Task: estimate the PBEsol+D3(BJ) result for a neutral Va_Cd center in cadmium zinc oxide CdZnO2 [I-42d] (32-atom supercell, referenced to the pure elements) (remark: doubtful: it includes the strain energy of another functional's geometry).
Answer: E_f 5.17 eV

Q: What does PBEsol+DMFT give for the cobalt aluminum fluoride CoAl2F9 [P-3m1]?
A: The largest lasting magnetic moment of any d shell in the paramagnetic regime is 3.818 μB and the largest instantaneous d-electron local moment is 3.839 μB.